Compound & Space group & Case & Theory & Calculated bandgap [eV] & measured \\
\hline
trigonal YSc3In2N6 & P3m1 & +1.5% equibiaxial strain in (10-10) & HISS & 2.0 & - \\
tetragonal Li6BiSb & P4/mmm & 1:1 superlattice & GW (G₀W₀@PBEsol) & 1.0 & - \\
monoclinic CoAlSi & P21/m & under an applied pressure of 3 GPa & HSE03 & 0.0 & - \\
GaSb & - & [110]–[001] shear strain: +2.25% & r2SCAN0 & 1.6 & unstrained GaSb (sphalerite, F-43m): band gap 0.68 eV (298 K) \\
orthorhombic Rb3AgI2 & Immm & - & HSE06 & 2.5 & - \\
cubic TaRuAs & F-43m & same cell size and shape as VRuAs & vdW-DF-cx & 0.5 & - \\
rhombohedral Li4AgCl5 & R3m & +2% axial strain along [1-100] at fixed cross-section & PBEsol & 2.6 & - \\
tetragonal In5AsSb4 & I-4m2 & - & rev-vdW-DF2 & 0.0 & - \\
cubic Ag3Pd & Pm-3m & same cell size and shape as Ag3Cu & r2SCAN+D3(BJ) & 0.0 & - \\
tetragonal Ga4BAs5 & I-4m2 & +1% [100] uniaxial strain & revPBE0 & 1.8 & - \\
monoclinic Ga4AlP2Sb3 & Cm & - & HSE12s & 1.1 & - \\
tetragonal Ca2AgZn & P4/mmm & - & HSE06 & 0.0 & - \\